Calculated properties

With LAK on r2SCAN geometries, we obtain for an H atom (neighbours Ga at 1.62 Å (which has 3 O), In at 2.11 Å (5 O), In at 2.44 Å (5 O); nearest O at 2.58 and 2.73 Å) at an O vacancy holding one H (charge +1; as H on metal; the missing O was bonded to 2 In and 1 Ga; nearest metals Ga at 1.7 Å, In at 2.1 Å, In at 2.3 Å, Ga at 3.4 Å and Ga at 3.5 Å) in a-In-Ga-O (cation ratio In:Ga = 1:2) (remark: such values missed their lab check, which had only other elements; a learned potential made the glass) a C_Q(²H) of 0.079 MHz and a ηQ of 0.30.

With LAK on r2SCAN geometries, we obtain for an H atom (neighbours Ga at 1.54 Å (which has 3 O); nearest O at 2.71 and 2.78 Å) at an O vacancy holding one H (charge -1; as H on metal; the missing O was bonded to 2 Ga and 1 Zn; nearest metals Zn at 1.7 Å, Ga at 1.7 Å, Ga at 2.1 Å, Zn at 3.4 Å and Ga at 3.5 Å) in a-Ga-Zn-O (cation ratio Ga:Zn = 1:1) (remark: such values missed their lab check, which had only other elements; a learned potential made the glass; metals trap two of the electrons) a C_Q(²H) of 0.084 MHz and a ηQ of 0.08.

With r²SCAN, we obtain for an H atom (of a hydroxyl; nearest O at 0.969 and 2.34 Å; its O has Ga at 1.87 Å (which has 4 O), Ga at 1.99 Å (5 O)) at interstitial H (charge +1; as a hydroxyl; nearest metals Ga at 2.4 Å, Ga at 2.5 Å, Ga at 2.6 Å, Ga at 3.0 Å and Ga at 3.4 Å) in a-In-Ga-O (cation ratio In:Ga = 1:5) (remark: such values missed their lab check, which had only other elements; a learned potential made the glass) a C_Q(²H) of 0.285 MHz and a ηQ of 0.05.

With HSE06 on r2SCAN geometries, we obtain for an H atom (neighbours Zn at 1.60 Å (which has 3 O), Ga at 1.77 Å (4 O); nearest O at 2.37 and 2.58 Å) at interstitial H (charge -1; as H on metal; nearest metals Zn at 1.6 Å, Ga at 1.8 Å, In at 2.8 Å, In at 3.1 Å and In at 3.3 Å) in amorphous In-Ga-Zn oxide (In:Ga:Zn = 2:1:2) (remark: such values missed their lab check, which had only other elements; a learned potential made the glass; usually not the lowest form at this charge) a C_Q(²H) of 0.066 MHz and a ηQ of 0.42.